Computed values

When ZrRe2 (P63/mmc) is calculated with r2SCAN, the average Zr Bader charge is 1.65 e and the average Re Bader charge is -0.83 e. When Ru<sub>5</sub>Mg<sub>2</sub>GeB<sub>2</sub> (P4/mbm, #127) is calculated with r2SCAN, the average Mg Bader charge is 1.63 e, the average Ru Bader charge is -0.56 e, the average Ge Bader charge is 0.12 e and the average B Bader charge is -0.29 e.